First-principles data

crystal & case & functional & remark & oxygen-17 quadrupolar coupling C_Q [MHz] \\
\hline
non-crystalline InGaZnO$_{4}$ formed by cooling at 3 kelvin per picosecond & O atom (bonded to 3 In and 1 Ga; 3.84 Å from the defect) at an O vacancy (charge 0; the missing O was bonded to 3 In; nearest metals In at 1.7 Å, In at 2.1 Å, In at 2.4 Å, Ga at 2.9 Å and Ga at 3.5 Å) & HSE06 on r²SCAN geometries & such values missed their lab check; a learned potential made the glass & 1.77 \\